Computed values

compound	space group	theory	result
Bi4Te2O9Br2	#99	HSE06	theoretical minimum vertical gap between the valence and conduction bands 3.42 eV; theoretical band gap with SOC 2.72 eV; theoretical minimum direct band gap with spin-orbit coupling 3.22 eV
Mg2Au2Sb	P4/mbm	r2SCAN	width of the photon-energy range with hyperbolic dispersion 0.00 eV; ⟨ε2^inter⟩ (800–2500 nm) 42
Cs3SbTe4	#217	r²SCAN+rVV10	energy above the hull (EAH) 37 meV/atom; cohesive energy Ec 2.73 eV atom⁻¹; ρ 4.60 g/cc; heat of formation with spin-orbit effects included -0.843 eV atom⁻¹
Mg2Cu2Al	#71	r2SCAN	real part ε1 of the complex permittivity for 633 nm light -7.8; ε″(633 nm) 13